When an H on metal at an O vacancy holding two H (charge 0) in low-density a-InGaZnO4 model with ρ = 5.24 g·cm⁻³ is calculated with HSE06 on r²SCAN geometries (remark: such values missed their lab check, which had only other elements; a learned potential made the glass; some sites include a lasting rearrangement of the glass), the size of the quadrupole coupling C_Q of ²H (mean over 16 sites) is 0.067 MHz, the size of the quadrupole coupling C_Q of ²H (lowest of 16 sites) is 0.033 MHz, the size of the quadrupole coupling C_Q of ²H (highest of 16 sites) is 0.087 MHz and the scatter (1σ) of the size of the quadrupole coupling C_Q of ²H (over 16 sites) is 0.014 MHz.